First-principles data

Ni, (110) face, t_film = 6.2 Å; DFT-PBE; WF: 4.5 eV [lab value: work function 5.04 eV (fcc, single crystal, (110) face, photoemission)]
Hg2Zn3S4Se (Imm2); Stillinger-Weber (force field); polycrystalline shear modulus in the Voigt-Reuss-Hill approximation: 22.84 GPa; aggregate Young's modulus Y (VRH): 62.19 GPa; Poisson's ratio from the Hill-averaged bulk and shear moduli: 0.361; polycrystalline P-wave velocity: 4.201 km s⁻¹; polycrystalline shear wave velocity: 1.956 km s⁻¹; Debye characteristic temperature from elastic data: 232.7 K
LaSbTe (P4/nmm), (100) face, t_film = 11.1 Å; DFT-PBEsol; electronic density of states near the Fermi level (within about 0.2 eV): 0.476 states/eV per atom
Ta₂NbWCo₁₂ (I4/mmm); DFT-PBEsol; electronic density of states near the Fermi level (within about 0.4 eV): 0.978 states/eV per atom; enthalpy of mixing ΔH_mix from the P4/mmm end members TaNbCo₆ and TaWCo₆: -3.109 meV per atom